LiNbO3-type SnZnO3 by PBEsol, with HSE06's band energies → acoustic phonon contribution to electron resistivity (to the nearest 5%) 5 %, momentum relaxation time τm of electrons 33 fs, μn from full matrix elements, maximum over axes 250 cm²/Vs, magnitude of the thermoelectric power α for electron doping of 10¹⁸ cm⁻³ within that model 270 μV K⁻¹, electron density-of-states effective mass (HSE06) 0.24 m_0, in-plane (basal) mobility of electrons in a uniaxial crystal 250 cm²/Vs